Computed values

a thermal average over PBEsol's bands (fitted to HSE06's, with spin-orbit coupling) gives trigonal Au₂GaAlO₄ (P3̄m1) (carriers: holes) a hole conductivity effective mass (HSE06 bands) of 0.652 m₀.
a thermal average over PBEsol's bands (fitted to HSE06's, with spin-orbit coupling) predicts that tetragonal ordered BeTe₀.₅Se₀.₅ (I4̄2d) (carriers: holes) has a hole conductivity effective mass (HSE06 bands) of 0.527 m₀.
a thermal average over PBEsol's bands (fitted to HSE06's, with spin-orbit coupling) gives zinc-blende Ge₀.₅Si₀.₅ a hole conductivity effective mass (HSE06 bands) of 0.318 m₀.
a thermal average over PBEsol's bands (fitted to HSE06's, with spin-orbit coupling) gives cubic ZrPtSi (F4̄3m) (carriers: holes) a hole conductivity effective mass (HSE06 bands) of 0.834 m₀.